Compound & Symmetry & Case & Functional & Remark & Result \\
\hline
cubic BaSnO$_3$ & - & +1.5% biaxial strain parallel to (111) & rigid-ion Morse (force field) & - & strain energy per atom 6.047 meV atom⁻¹; mean in-plane normal stress in the tension-positive convention 4.496 GPa \\
hexagonal TaMoCo$_6$ & P$\bar{6}$m2, No. 187 & -1.5% biaxial strain parallel to (0001) & PET-OMat-S (machine-learned potential) & - & strain energy per atom 8.517 meV atom⁻¹; mean in-plane normal stress in the tension-positive convention -7.940 GPa \\
InTeI & - & free-standing 2D crystal, uniaxial Δa/a$_0$ = +3%, with a the shortest lattice vector & GGA-PBE & - & strain energy per atom 3.201 meV atom⁻¹; uniaxial membrane stress (negative in compression) 0.602 N/m \\
SiV$_2$MoO$_{10}$ & - & free-standing 2D crystal, uniaxial strain ε$_{yy}$ = +0.75%, y in-plane and ⊥ shortest lattice vector & GGA-PBEsol & - & strain energy per atom 0.017 meV atom⁻¹; uniaxial membrane stress (negative in compression) 0.286 N/m \\
tetragonal GeSi$_4$C$_5$ & I$\bar{4}$m2, No. 119 & +2.4% biaxial strain parallel to (001), zero out-of-plane strain & LDA & - & strain energy per atom 18.69 meV atom⁻¹; mean in-plane normal stress in the tension-positive convention 11.49 GPa \\
double perovskite Cs$_2$AgAsCl$_6$ & - & +1.2% strain applied along the [001] axis & GGA-PBEsol & - & strain energy per atom 0.578 meV atom⁻¹; uniaxial stress σ (positive in tension) 0.538 GPa \\
triclinic InGa$_3$Al$_2$P$_2$As$_4$ & P1, No. 1 & +1% strain applied along the [100] axis & GFN1-xTB (tight binding) & - & strain energy per atom 0.586 meV atom⁻¹; uniaxial stress σ (positive in tension) 0.822 GPa \\
GeSe & - & free-standing 2D crystal, uniaxial Δa/a$_0$ = +1.5%, with a the shortest lattice vector & GGA-PBEsol & - & strain energy per atom 1.068 meV atom⁻¹; uniaxial membrane stress (negative in compression) 0.598 N/m \\
orthorhombic Sn$_2$GeSiO$_8$ & Pmmm, No. 47 & shear strain of +1.5% between the [010] and [100] directions & rigid-ion Morse (force field) & - & strain energy per atom 1.159 meV atom⁻¹; τ$_{shear}$ 2.378 GPa \\
ReWS2Se2 & P-6m2 & +2% uniaxial strain along [1-100] & rev-vdW-DF2 & doubtful: it includes the strain energy of another functional's geometry & strain energy per atom 0.430 meV atom⁻¹ \\
trigonal Sn$_5$SiGe$_6$ & P3m1, No. 156 & -1% biaxial strain parallel to (11$\bar{2}$0) & SevenNet-0+D3(BJ) (machine-learned potential) & - & strain energy per atom 0.975 meV atom⁻¹; mean in-plane normal stress in the tension-positive convention -0.573 GPa \\
CdSn$_3$O$_4$ & - & free-standing 2D crystal, uniaxially strained in-plane by +2%, normal to a shortest lattice vector, remaining dimensions unchanged & MACE-MPA-0 (machine-learned potential) & - & strain energy per atom 2.589 meV atom⁻¹; uniaxial membrane stress (negative in compression) 1.042 N/m \\
Mg4I5Br3 & - & sheet, +3% biaxial strain in its plane & GGA-PBE & - & strain energy per atom 9.273 meV atom⁻¹; avg. in-plane σ$_{2D}$ (tension > 0) 1.012 N/m \\
zinc-blende GaSb & F-43m & +2% biaxial strain in the (001) plane & LAK & - & strain energy per atom 6.469 meV atom⁻¹; mean in-plane normal stress in the tension-positive convention 1.559 GPa \\
Pt4GeV & P-6m2 & -1.2% biaxial strain in the (0001) plane & MACE-MPA-0 (machine-learned potential) & - & strain energy per atom 4.682 meV atom⁻¹; mean in-plane normal stress in the tension-positive convention -4.087 GPa \\
tetragonal MnCoPt$_3$Ni$_3$ & P$\bar{4}$m2, No. 115 & -1.5% biaxial strain parallel to (001) & PET-OMat-S (machine-learned potential) & - & strain energy per atom 4.909 meV atom⁻¹; mean in-plane normal stress in the tension-positive convention -4.107 GPa \\